DFT results

DFT (r2SCAN) run on NiAl2O4 (I41/amd), Pt substituting for Al, 1 in 8 finished: density of states within about 0.4 eV of the Fermi level = 0.155 states/eV per atom, spin polarisation near the Fermi level = -91.07 %, net spin moment of the cell = 7 μB, largest spin moment on one atom = 1.617 μB
DFT-PBEsol run on CoPtNi₂Al₄ (P4mm), (110) surface, 4.1 Å thick film finished: largest spin moment on one atom = 0.767 μB
DFT (r2SCAN) run on PtSi, (101) film, about 8 Å thick, with Pd for the outermost Pt finished: calculated band gap = 0.00 eV
HISS run on BaFeS₂O₈ (P3̄) (remark: doubtful) finished: calculated widest gap near the Fermi level = 5.584 eV
r2SCAN-L run on W₃PN₂ (R32) finished: volume = 12.0 Å³/atom
DFT (r2SCAN) run on Ti₄InBiN₂ (P6̄m2), (112̄0) surface, 4.8 Å thick film finished: mean distance to the nearest neighbour = 2.222 Å, distance between the film's outermost nuclei = 4.403 Å, shortest distance between two atoms = 1.959 Å
DFT (r2SCAN) run on AgCd₂AlO₄ (I4̄2m), (100) surface, 7.6 Å thick film finished: ionization energy = 6.81 eV
HISS run on ZrPt₆Ag (P4/mmm) finished: density of states within about 0.4 eV of the Fermi level = 0.604 states/eV per atom
DFT-PBEsol run on Mg₂ZnO₃, thin film exposing the (001) face, approx. thickness: 13 Å, orientation: {100} (parent cubic basis), substitution: Cu for outermost Zn finished: work function = 5.43 eV
hybrid DFT (HSE06) run on Mg4HfZrPb2 (P4/mmm) finished: density of states within about 0.4 eV of the Fermi level = 0.388 states/eV per atom, energy of mixing from Mg2HfPb and Mg2ZrPb in the P4/mmm structure = -0.560 meV/atom
DFT-PBEsol run on Ta4Al2CN (P-3m1) finished: elastic constant C33 = 356.5 GPa, elastic constant C44 = 159.8 GPa, Poisson's ratio (Hill average) = 0.256, longitudinal speed of sound in a polycrystal = 5.617 km/s, transverse speed of sound in a polycrystal = 3.216 km/s, elastic Debye temperature = 443.0 K
DFT-PBEsol run on CaSn4Se6, (100) film, about 9 Å thick (on the ordered crystal's own axes) finished: calculated band gap = 0.00 eV
PBEsol0 run on Rb₂TlFeO₄ (I4̄) (remark: not the ground state) finished: calculated band gap = 2.65 eV
DFT (r2SCAN) run on Cd₃ZnO₄ (Cmmm), neutral point defect v_Cd (site 2 of 2), periodic cell with 32 atoms finished: mean outward shift of the defect site's first shell of neighbours = 0.132 Å, largest shift of a host atom = 0.159 Å
DFT (LDA) run on Ta₅W₄Cu (P4/mmm), (110) surface, 6.8 Å thick film finished: calculated band gap = 0.00 eV
MS-B86bl run on Mg₄Cu₈Si₄S₄SbTe₁₁ (Cm) finished: calculated widest gap near the Fermi level = 1.098 eV, calculated gap between filled and empty levels = 0.000 eV